hexagonal ScHf3Ti5 [P-62m]
functional: DFT-r2SCAN
cell volume per atom: 19.6 Å3/atom